Calculated properties

r2SCAN+rVV10 gives MgO(111), fluorinated (13.1 μ-F per nm²), with 4.4 HF adsorbed per nm² (surface area of 0.92 nm² per cell) (remark: a rebuilt layer, which a real surface needn't reach; from a provisional projection) a mean ICOHP of the intact back bonds to Mg before the modification (surface O bonded to 1 H of the added atoms) of -1.36 eV and a mean ICOHP of the intact back bonds to Mg after the modification (surface O bonded to 1 H of the added atoms) of -1.19 eV.